DFT results

| compound | space group | functional | ΔE_f [eV atom⁻¹] | expt. |
|---|---|---|---|---|
| LaFeB2O6 | R-3 | r²SCAN+U | -2.79 | - |
| Sr2Na | I4/mmm | DFT-r2SCAN | 0.01 | - |
| TiO2(B) | - | r²SCAN+rVV10 | -3.37 | TiO2 (tetragonal): formation enthalpy = -945.4 kJ/mol (298 K) |
| spinel Ga2MnO4 | - | r²SCAN+rVV10 | -2.13 | - |
| Cu4CaP3 | P4/mmm | DFT-r2SCAN | -0.47 | - |
| AlSiTe3 | P-31m | r²SCAN+rVV10 | -0.33 | - |
| ordered Mg0.5Zn0.5Te0.5Se0.5 | P3m1 | DFT-HSE06 | -0.99 | - |
| RuHf4Sr23O32 | Cmmm | DFT-r2SCAN | -3.06 | - |
| Ca5Sb2Te2 | C2/m | DFT-r2SCAN | -1.39 | - |
| Ti2HfN4 | Cmcm | DFT-PBEsol | -1.64 | - |
| metanatrolite (Al2Na2Si3O10) | C2 | DFT-r2SCAN | -2.95 | Al2Na2Si3O10 (phase not stated): formation enthalpy = -1242 kcal/mol (298 K) |
| Ti15RhS32 | R3m | DFT-r2SCAN | -1.41 | - |
| Ga3Fe5Si2 | Cmcm | DFT-r2SCAN | -0.13 | - |
| LaOTeSe2 | P4/nmm | r²SCAN+rVV10 | -1.76 | - |
| Sr14Sn3As12 | R3 | DFT-r2SCAN | -1.22 | - |
| PdSi31B16P16 | C2 | DFT-r2SCAN | -0.17 | - |